DFT results

* orthorhombic perovskite strontium zirconate in Pnma, orthorhombic: G0W0@r²SCAN (with r²SCAN's spin-orbit coupling added) smallest direct bandgap in single-shot GW (G₀W₀) with spin–orbit effects 5.95 eV, computed energy difference between the lowest direct and fundamental quasiparticle gaps (G₀W₀ including spin–orbit coupling) 0.03 eV
* Mg3Te2S in P3m1, trigonal: G0W0@r²SCAN (with r²SCAN's spin-orbit coupling added) smallest direct bandgap in single-shot GW (G₀W₀) with spin–orbit effects 3.20 eV, computed energy difference between the lowest direct and fundamental quasiparticle gaps (G₀W₀ including spin–orbit coupling) 0.00 eV
* Ca2Nb2O7 in P21: G0W0@r²SCAN (with r²SCAN's spin-orbit coupling added) smallest direct bandgap in single-shot GW (G₀W₀) with spin–orbit effects 5.10 eV, computed energy difference between the lowest direct and fundamental quasiparticle gaps (G₀W₀ including spin–orbit coupling) 0.00 eV
* SrCaO2 in P4/mmm: G0W0@r²SCAN (with r²SCAN's spin-orbit coupling added) smallest direct bandgap in single-shot GW (G₀W₀) with spin–orbit effects 5.91 eV, computed energy difference between the lowest direct and fundamental quasiparticle gaps (G₀W₀ including spin–orbit coupling) 0.00 eV
* Al2Se3 (aluminum selenide) in Cc, monoclinic: G0W0@r²SCAN (with r²SCAN's spin-orbit coupling added) smallest direct bandgap in single-shot GW (G₀W₀) with spin–orbit effects 3.55 eV, computed energy difference between the lowest direct and fundamental quasiparticle gaps (G₀W₀ including spin–orbit coupling) 0.00 eV
* ScSeS in Pnma: G0W0@r²SCAN (with r²SCAN's spin-orbit coupling added) smallest direct bandgap in single-shot GW (G₀W₀) with spin–orbit effects 2.33 eV, computed energy difference between the lowest direct and fundamental quasiparticle gaps (G₀W₀ including spin–orbit coupling) 0.13 eV
* AgZn2AlTe4 in I-42m: G0W0@r²SCAN (with r²SCAN's spin-orbit coupling added) smallest direct bandgap in single-shot GW (G₀W₀) with spin–orbit effects 2.10 eV, computed energy difference between the lowest direct and fundamental quasiparticle gaps (G₀W₀ including spin–orbit coupling) 0.00 eV
* Ge4Te3S in P2/c, monoclinic: G0W0@r²SCAN (with r²SCAN's spin-orbit coupling added) smallest direct bandgap in single-shot GW (G₀W₀) with spin–orbit effects 0.73 eV, computed energy difference between the lowest direct and fundamental quasiparticle gaps (G₀W₀ including spin–orbit coupling) 0.09 eV